Simulation summary

- Pt(111)/wz-Al₀.₆₇Sc₀.₃₃N(0001)/Pt(111) heterostructure under short-circuit conditions, 8 cation planes, ordered alloy, rarer cation in zigzag chains, fcc Pt strained to fit, abrupt single-domain slab, top electrode terminated by an Ru plane in place of its first Pt plane, P pointing toward the top interface: PBEsol with a finer k-mesh on r²SCAN+rVV10 geometries (remark: the same calculation in HSE06 missed its lab check) electron barrier (interface that the polarization points away from) 1.51 eV, electron barrier (interface that the polarization points toward) 1.52 eV, hole barrier (interface that the polarization points away from) 1.29 eV, hole barrier (interface that the polarization points toward) 1.27 eV
- short-circuited LaNiO₃(001)/wurtzite GaN(0001)/LaNiO₃(001) capacitor with LaO-terminated electrodes, N = 8 cation layers, cubic (Pm-3m) perovskite LaNiO₃ electrodes in-plane strained to the film, one domain: spin-polarized r²SCAN+rVV10 on geometries relaxed without spin (remark: the same calculation in HSE06 missed its lab check; an electrode reconstructed; an interface reacted; in GaN, electron barriers came out too high and hole barriers too low) electron barrier (interface that the polarization points away from) 1.47 eV, electron barrier (interface that the polarization points toward) 0.52 eV, hole barrier (interface that the polarization points away from) 0.87 eV, hole barrier (interface that the polarization points toward) 1.81 eV
- short-circuited IrAl(001)/Ga₀.₆₇Sc₀.₃₃N(0001)/IrAl(001) capacitor with a wurtzite film and Ir-terminated electrodes, 8 cation layers, cation-ordered alloy with the minority species in zigzag chains, CsCl-structured IrAl strained into lattice match with the film, sharp-interface monodomain model: RPBE on r²SCAN+rVV10 geometries (remark: the same calculation in HSE06 missed its lab check) electron barrier (interface that the polarization points away from) 1.90 eV, electron barrier (interface that the polarization points toward) 1.72 eV, hole barrier (interface that the polarization points away from) 1.28 eV, hole barrier (interface that the polarization points toward) 1.46 eV
- Ag(001) top electrode / P4mm BaTiO₃(001) / SrO-terminated SrRuO₃(001) bottom electrode stack under short-circuit conditions, slab of 17 cation planes, TiO₂-terminated, cubic perovskite SrRuO₃ and fcc Ag strained to fit the film, sharp single-domain model, P directed toward the bottom interface: spin-polarized r²SCAN+rVV10 on geometries relaxed without spin (remark: the same calculation in HSE06 missed its lab check; sensitive to spin; carriers spilled into the film in r2SCAN+rVV10, so barriers and fields reflect a pinned band edge, not the interface) electron barrier (interface that the polarization points away from) -0.03 eV, electron barrier (interface that the polarization points toward) 0.03 eV, hole barrier (interface that the polarization points away from) 2.26 eV, hole barrier (interface that the polarization points toward) 2.20 eV